crystal & symmetry & system & method & remark & result \\
\hline
intermetallic PdPtAuCu2 & Cm & under an applied pressure of 10 GPa & EAM (force field) & - & lowest optical phonon at the zone centre (negative if imaginary) 100.3 cm⁻¹ \\
ordered Sc0.5Al0.5N & P-4m2 & under an applied pressure of 4.5 GPa & LDA & - & volume 11.7 Å³/atom \\
intermetallic Cu7Co & Fm-3m & - & PBEsol & not the ground state & bulk modulus 172 GPa \\
SrCaMgP2 (strontium calcium magnesium phosphide) & Cmc21 & - & HSE06 & - & calculated smallest direct gap 2.093 eV \\
CoNi3 & P4/mmm & - & SevenNet-0 (machine-learned potential) & - & volume 10.9 Å³/atom \\
Cs2AuF (cesium gold fluoride) & Cmcm & - & PBEsol & without LO-TO splitting & highest zone-center phonon 203 cm-1 \\
In3Ga2P3As2 & Imm2 & -1% biaxial strain in the (001) plane & HISS & - & calculated smallest direct gap 1.677 eV; energy relative to the unstrained cell 1.791 meV/atom; mean in-plane stress, positive in tension -1.214 GPa \\
SrMgTe2 (strontium magnesium telluride) & R-3m & - & PET-OMAD-S (machine-learned potential) & - & lowest optical phonon at the zone centre (negative if imaginary) 82.71 cm⁻¹; mean lattice thermal conductivity at 300 K 2.603 W/(m K); lattice thermal conductivity across the c axis at 300 K 2.328 W/(m K); lattice thermal conductivity along the c axis at 300 K 3.154 W/(m K); mean lattice thermal conductivity at 300 K with a single isotope of each element 2.639 W/(m K) \\
CsRb4F5 & C2/m & - & r2SCAN & doubtful & hole mass (harmonic mean over directions) 4.145 m_e \\
InAlTe3 & C2/m & - & rVV10 & without LO-TO splitting & highest zone-center phonon 306 cm-1 \\
intermetallic Sr2Zn & I4/mmm & - & PBEsol & - & lowest optical phonon at the zone centre (negative if imaginary) 75.67 cm⁻¹; resistivity from phonons at 300 K (in the basal plane) 20.50 μΩ cm; resistivity from phonons at 300 K (along c) 20.58 μΩ cm; electron-phonon coupling constant λ 0.252; electrons' mean free path at 300 K 10.14 nm \\
intermetallic HfRh2Co & P4/mmm & - & PBEsol+SOC & - & magnetic moment 0.49 μB/atom \\
CaAgCuSi2 (calcium silver copper silicide) & F222 & - & HSE06 & - & volume 17.8 Å³/atom \\
TiNbN2 (titanium niobium nitride) & Pmm2 & - & r2SCAN & - & electron-phonon coupling constant λ 0.514; electrons' mean free path at 300 K 3.474 nm \\
Ta4NiIr7 & C2/m & - & r2SCAN+rVV10 & - & formation energy -0.65 eV/atom \\
intermetallic PtAu2 & I4/mmm & - & HSE06 & - & calculated band gap 0.00 eV \\